{"compound": "δ′-LiAl3", "space_group": "Pm-3m", "system": "+6.75% shear strain between [001] and [110]", "method": "r2SCAN+D3(BJ)-ATM", "density of electronic states g(E) within roughly 0.2 eV on either side of the Fermi level [states/eV per atom]": 0.296, "energy relative to the unstrained structure [meV/atom]": 12.31, "shear stress σs [GPa]": 3.504}